At the PBEsol ΔSCF on r2SCAN+rVV10 geometries level, a C atom (in C2H6O2Si; bonded to 3 H and O; one of 2 alike) of the adsorbed product of the step O-Si(nPr)(OMe)2* + H → O-Si(OMe)2* + C3H8 (earlier: Si(nPr)(OMe)3 binds at O-H and loses OMe as MeOH) on hydroxylated α-cristobalite SiO<sub>2</sub>(101) (single silanols, 4.9 OH/nm²) (coverage = 0.61/nm2) (remark: not checked against measurements; the product may have lower forms) shows a core-level C 1s binding-energy shift (relative to C bonded to 3 H and O in gaseous Si(nPr)(OMe)3) of 0.08 eV.